crystal & symmetry & method & result \\
\hline
Ca$_2$Ir$_3$PdSi$_4$ & P$\bar{4}$m2 & DFT-r2SCAN & field gradient Vzz (Ca) 1.74 ×10²¹ V/m²; field gradient's asymmetry (Ca) 0.24; quadrupole coupling size (Ca) 1.72 MHz; highest NQR line (Ca) 0.365 MHz; field gradient Vzz (Pd) 6.55 ×10²¹ V/m²; field gradient's asymmetry (Pd) 0.00 \\
La$_6$RhIr$_2$ & C2/c & DFT-r2SCAN & field gradient Vzz (Rh) 2.66 ×10²¹ V/m²; field gradient's asymmetry (Rh) 0.28 \\
ordered Cd$_{0.5}$Zn$_{0.5}$Ga$_2$S$_4$ & P$\bar{4}$ & DFT-r2SCAN & field gradient Vzz (Cd) 1.99 ×10²¹ V/m²; field gradient's asymmetry (Cd) 0.00; field gradient Vzz (Zn) 1.93 ×10²¹ V/m²; field gradient's asymmetry (Zn) 0.00; quadrupole coupling size (Zn) 5.70 MHz; highest NQR line (Zn) 1.71 MHz \\
K$_2$MgNp$_3$O$_{12}$ & P$\bar{1}$ & r²SCAN+U & field gradient Vzz (K) -0.65 ×10²¹ V/m²; field gradient's asymmetry (K) 0.49; quadrupole coupling size (K) 0.945 MHz; highest NQR line (K) 0.491 MHz; field gradient Vzz (Mg) -0.85 ×10²¹ V/m²; field gradient's asymmetry (Mg) 0.34 \\